Task: estimate the r2SCAN meta-GGA result for Ta3WH4 (P2/m).
Answer: frequency of the highest optical mode at q = 0 neglecting LO–TO splitting 1520 cm-1, min. optical phonon freq. 93 cm-1 and in-phase vibration frequency of H and its periodic replicas 1349 cm-1